DFT results

When Ti(N(CH3)2)2 adsorbed on Si/Ti-terminated C54-TiSi2(131) (axes a < b < c) is calculated with rev-vdW-DF2, the nearest-neighbour Ti_ads–Si_surf distance is 2.50 Å, the shortest Ti-Ti bond length at the adsorbate/surface interface is 2.90 Å, the nearest-neighbour N_ads–Ti_surf distance is 2.15 Å, the r_max(Ti–N), adsorbate-internal bonds is 2.08 Å, the r_max(C–N), adsorbate-internal bonds is 1.47 Å and the intra-adsorbate Ti–C bond length is 2.50 Å.